{"compound": "Tl2AuSbSe4", "space_group": "I-42m", "method": "HSE06", "computed VBM–CBM gap [eV]": 0.89}
{"compound": "LiErTe2", "space_group": "R-3m, #166", "method": "HSE06", "remark": "4f levels left out", "computed VBM–CBM gap [eV]": 1.54}
{"compound": "Sb2O3", "space_group": "I41cd", "method": "HSE06", "computed VBM–CBM gap [eV]": 3.82, "expt.": "Sb2O3 (senarmontite, Fd-3m): band gap = 4.2 eV"}
{"compound": "Cs2Hg2MnS4", "space_group": "I-4, #82", "method": "PBE", "computed VBM–CBM gap [eV]": 1.37}